DFT results

Crystal; System; Method; Remark; Lower limit of log10 of the uptake rate on Mo(110) over that on Si3N4 (250 °C); Upper limit of log10 of the uptake rate on Mo(110) over that on Si3N4 (250 °C)
bare Mo(110) versus amorphous Si3N4 with 4.3 NH2 and 4.3 NH per nm²; "initial uptake of MoO2Cl2 after the inhibitor hexafluoroacetylacetone (enol) (100 Pa; a full layer wherever it stays), precursor at 10 Pa"; transition-state theory on r2SCAN+rVV10 (no better than guessing on published processes); "this method missed its lab check on sticking probabilities; first steps on ideal surfaces, not a film's selectivity; one patch of a glass that a learned potential made; the limits are for a further step that takes 1 s or no time; the slab has a lower form; this approach missed its lab check on selectivity; uptake on Mo(110) is rough; uptake on Si3N4 may be too high"; -1.4; -0.3